DFT results

PBE0-D3(BJ) on r²SCAN+rVV10 geometries gives the reaction Si-O + HCl → Si-Cl + H-O of one molecule with one Si-O bond in non-crystalline Hf2Si2O5N2 (selected typical bond: 1.7 Å, target Si coordination: 3 O and 1 N, leaving O coordination: 2 Si and 1 Hf, angles to the bond at that O: 121°, 127°) (remark: a learned potential made the glass) a computed band gap at Γ of the host cell before the molecule is added of 4.96 eV.